Computed values

- interstitial C at the (113) twin boundary in C54 TiSi2, 1.4 solute atoms per nm², with a the shortest axis and c the longest: RPBE (remark: not checked against measurements) segregation energy from the same sort of site in bulk TiSi2 (negative if bound) (most stable site) -1.78 eV